Simulation summary

## tin carbide SnC (P6₃mc), at 16 GPa
GGA-PBEsol results
a: 3.445 Å
length of lattice vector c: 11.27 Å
calculated density: 7.497 g cm⁻³
mean nearest-neighbor separation: 2.110 Å
min. C–1NN distance: 2.109 Å
longest C–X distance (X = first-shell neighbor): 2.115 Å